compound; symmetry; functional; result
Bi3ScTi3O12; Pc; DFT-r2SCAN; "b-axis hole effective mass 3.1 m_0; mh* (∥ c) 6.3 m_0"
C7H4N3OTl; P-1; r2SCAN+rVV10; "hole effective mass at 5° from the normal to the bc plane 5.3 m_0; hole effective mass mh* at 4° from [010] 7.3 m_0"
RbBa2Nb3O10; P4/mmm; DFT-r2SCAN; effective mass of holes in the a–b plane 1.4 m_0
KSnSe3; P-1; r2SCAN+rVV10; "effective hole mass along a direction tilted 4° from the c axis 0.64 m_0; hole effective mass mh* at 22° to the [1−10] axis 2.6 m_0; hole effective mass at 13° from the normal to the bc plane 3.3 m_0"
AgPS2; R-3; DFT-r2SCAN; "effective mass of holes in the a–b plane 2.3 m_0; mh* (∥ c) 1.5 m_0"
KNa2AcBr6; R3; r2SCAN+rVV10; "effective mass of holes in the a–b plane 16 m_0; mh* (∥ c) 13 m_0"
C6H8I4N4Pb; C2/c; r2SCAN+rVV10; "b-axis hole effective mass 0.21 m_0; mh* along a 0.28 m_0"
BaCoSiO4; P63; r2SCAN+U; "effective mass of holes in the a–b plane 45 m_0; mh* (∥ c) 40 m_0"
Co3VSe4; R3m; DFT-r2SCAN; "effective mass of holes in the a–b plane 5.2 m_0; mh* (∥ c) 4.5 m_0"
RaGdF5; C2/c; DFT-r2SCAN; "hole effective mass mh* at 7° to the [10−1] axis 8.4 m_0; hole effective mass mh* at 9° to the [101] axis 18 m_0"
CrPO4; Pnma; r2SCAN+U; "mh* along a 2.2 m_0; mh* (∥ c) 3.6 m_0; b-axis hole effective mass 5.9 m_0"
LiCa2CoN2; P42/mnm; DFT-r2SCAN; "effective mass of holes in the a–b plane 6.3 m_0; mh* (∥ c) 6.2 m_0"
CaGa4S7; Pmn2_1; DFT-r2SCAN; "mh* (∥ c) 0.69 m_0; mh* along a 8.1 m_0; b-axis hole effective mass 25 m_0"
C10H10N4O2S2; P-1; r2SCAN+rVV10; "hole effective mass mh* at 7° from [010] 2.3 m_0; effective mass of holes at 10° to the a-axis 11 m_0"
Sr6ZnRu2O12; C2/m; DFT-r2SCAN; "b-axis hole effective mass 2.5 m_0; hole effective mass mh* at 15° to the [10−1] axis 3.2 m_0; hole effective mass mh* at 32° to the [101] axis 6.6 m_0"
Yb2HfH8; Imm2; DFT-r2SCAN; "mh* (∥ c) 4.2 m_0; mh* along a 4.8 m_0; b-axis hole effective mass 10 m_0"
SrThP2S8; P4_2/mbc; r2SCAN+rVV10; "effective mass of holes in the a–b plane 3.0 m_0; mh* (∥ c) 3.2 m_0"
Y3SbO7; P-1; DFT-r2SCAN; "effective mass of holes at 2° to the ac-plane normal 1.9 m_0; effective mass of holes at 3° to the a-axis 5.6 m_0; effective hole mass along a direction tilted 2° from the c axis 18 m_0"
TiNbO4; C2/m; r2SCAN+U; "effective hole mass along a direction tilted 2° from the c axis 3.5 m_0; b-axis hole effective mass 5.7 m_0; hole effective mass at 2° from the normal to the bc plane 19 m_0"
K2PbSnO4; Pmn2_1; DFT-r2SCAN; "mh* along a 0.35 m_0; b-axis hole effective mass 12 m_0; mh* (∥ c) 33 m_0"
Li3PdGa3O8; R-3m; DFT-r2SCAN; "effective mass of holes in the a–b plane 3.0 m_0; mh* (∥ c) 3.1 m_0"
Sr5Ge2N6; C2/c; DFT-r2SCAN; "effective mass of holes at 25° to the a-axis 0.90 m_0; hole mass 25° off the ab-plane normal 3.1 m_0; b-axis hole effective mass 6.8 m_0"
Rb2Tl3Br5; C2/m; r2SCAN+rVV10; "hole effective mass mh* at 22° to the [101] axis 1.3 m_0; hole effective mass mh* at 2° to the [10−1] axis 2.7 m_0; b-axis hole effective mass 3.4 m_0"
HgGaPaO5; C2/c; DFT-r2SCAN; "hole effective mass mh* at 5° to the [10−1] axis 0.88 m_0; b-axis hole effective mass 8.3 m_0; hole effective mass mh* at 6° to the [101] axis 19 m_0"